DFT results

Q: What does LAK on r²SCAN geometries give for an O atom (bonded to 2 In and 1 Ga; 2.89 Å from the defect) at an O vacancy holding one H (charge +1; as H on metal; the missing O was bonded to 2 In and 1 Ga; nearest metals In at 2.0 Å, Ga at 2.0 Å, In at 2.1 Å, Ga at 3.0 Å and In at 3.5 Å) in low-density non-crystalline InGaZnO4 (mass density 5.24 g/cm³) (remark: such values missed their lab check; a learned potential made the glass)?
A: The C_Q(¹⁷O) is 4.49 MHz.